First-principles data

| Crystal | Symmetry | Theory | Result |
|---|---|---|---|
| CeFeSiN | P4/nmm | r²SCAN | Ce 5d PDOS per atom integrated over occupied states 1.8; occupied Ce 5d band center relative to the Fermi level -3.48 eV; Ce 4f PDOS per atom integrated over occupied states 1.1; occupied Ce 4f band center relative to the Fermi level -0.70 eV; Fe 3d PDOS per atom integrated over occupied states 6.8; occupied Fe 3d band center relative to the Fermi level -2.69 eV |
| Na$_{2}$TiWO$_{6}$ | P4mm | r²SCAN | Ti 3d PDOS per atom integrated over occupied states 2.0; mean energy of the filled titanium 3d states measured from the valence band edge -3.17 eV; W 5d PDOS per atom integrated over occupied states 3.1; mean energy of the filled tungsten 5d states measured from the valence band edge -4.88 eV; O 2p PDOS per atom integrated over occupied states 4.9; mean energy of the filled oxygen 2p states measured from the valence band edge -2.67 eV |
| Lu$_{2}$FeGa$_{8}$ | P4/mmm | r²SCAN | Ga 4s PDOS per atom integrated over occupied states 1.1; occupied Ga 4s band center relative to the Fermi level -6.59 eV; Ga 4p PDOS per atom integrated over occupied states 2.0; occupied Ga 4p band center relative to the Fermi level -3.78 eV |
| ZrCuSiAs | P4/nmm | r²SCAN | Zr 4d PDOS per atom integrated over occupied states 3.2; occupied Zr 4d band center relative to the Fermi level -3.04 eV; Cu 3d PDOS per atom integrated over occupied states 9.7; occupied Cu 3d band center relative to the Fermi level -3.70 eV; Si 3p PDOS per atom integrated over occupied states 2.8; occupied Si 3p band center relative to the Fermi level -3.71 eV |
| CrAmS3 | Pnma | r²SCAN | Cr 3d PDOS per atom integrated over occupied states 4.7; occupied Cr 3d band center relative to the Fermi level -2.31 eV; Am 6d PDOS per atom integrated over occupied states 1.9; Am 5f PDOS per atom integrated over occupied states 6.5; occupied Am 5f band center relative to the Fermi level -0.68 eV; S 3p PDOS per atom integrated over occupied states 4.5 |
| LiMn2P3O10 | P21/m | r2SCAN+U | Mn 3d PDOS per atom integrated over occupied states 5.2; mean energy of the filled manganese 3d states measured from the valence band edge -1.82 eV; P 3p PDOS per atom integrated over occupied states 1.0; mean energy of the filled phosphorus 3p states measured from the valence band edge -6.29 eV; O 2p PDOS per atom integrated over occupied states 5.0; mean energy of the filled oxygen 2p states measured from the valence band edge -4.08 eV |
| Ir$_{4}$Zn$_{3}$Ga | I4/mmm | r²SCAN | Ir 5d PDOS per atom integrated over occupied states 8.3; occupied Ir 5d band center relative to the Fermi level -2.43 eV; Zn 3d PDOS per atom integrated over occupied states 9.9; occupied Zn 3d band center relative to the Fermi level -6.90 eV; Ga 4s PDOS per atom integrated over occupied states 1.2; occupied Ga 4s band center relative to the Fermi level -7.73 eV |
| YIrGa$_{4}$Al | P4/mmm | r²SCAN | Ga 4p PDOS per atom integrated over occupied states 2.0; occupied Ga 4p band center relative to the Fermi level -3.84 eV; Al 3p PDOS per atom integrated over occupied states 2.0; occupied Al 3p band center relative to the Fermi level -3.35 eV |
| ScRh4ZnAl2 | P4/mmm | r²SCAN | Sc 3d PDOS per atom integrated over occupied states 1.8; occupied Sc 3d band center relative to the Fermi level -2.97 eV; Rh 4d PDOS per atom integrated over occupied states 8.5; occupied Rh 4d band center relative to the Fermi level -2.71 eV; Zn 3d PDOS per atom integrated over occupied states 10; occupied Zn 3d band center relative to the Fermi level -7.14 eV |
| MgHf2Co2Ir2Al | P-4m2 | r²SCAN | Hf 5d PDOS per atom integrated over occupied states 3.2; occupied Hf 5d band center relative to the Fermi level -2.88 eV; Co 3d PDOS per atom integrated over occupied states 7.9; occupied Co 3d band center relative to the Fermi level -1.82 eV; Ir 5d PDOS per atom integrated over occupied states 8.1; occupied Ir 5d band center relative to the Fermi level -3.13 eV |
| C$_{10}$H$_{8}$I$_{2}$N$_{2}$O$_{2}$Pb | C2/c | r2SCAN+rVV10 | I 5p PDOS per atom integrated over occupied states 5.5; mean energy of the filled iodine 5p states measured from the valence band edge -0.84 eV |
| PdCd$_{2}$Ga | P6$_{3}$/mmc | r²SCAN | Pd 4d PDOS per atom integrated over occupied states 9.4; occupied Pd 4d band center relative to the Fermi level -3.60 eV; Cd 4d PDOS per atom integrated over occupied states 10; occupied Cd 4d band center relative to the Fermi level -9.36 eV; Ga 4s PDOS per atom integrated over occupied states 1.5; occupied Ga 4s band center relative to the Fermi level -6.48 eV |